Computed values

Q: What does r2SCAN meta-GGA give for an O atom (bonded to 3 Ga; 3.93 Å from the defect) at interstitial H (charge +1; as a hydroxyl; nearest metals Ga at 2.3 Å, Ga at 2.5 Å, In at 3.2 Å, Ga at 3.4 Å and In at 3.5 Å) in amorphous InGaZnO4 (cooled at 270 K/ps) (remark: such values missed their lab check; a learned potential made the glass; includes a lasting rearrangement of the glass)?
A: The ¹⁷O quadrupolar coupling constant C_Q is 6.34 MHz and the EFG asymmetry parameter η is 0.13.